Ru2Al3 (I4/mmm), In diffusing by the vacancy mechanism, substitutional on the Ru site, paired with V_Ru | DFT (r2SCAN) | magnetic moment of In at the transition state 0 μ_B | V_rel (saddle point) 14.5 Å^3 | nearest indium-aluminum distance at the transition state 2.73 Å | nearest indium-ruthenium distance at the transition state 2.94 Å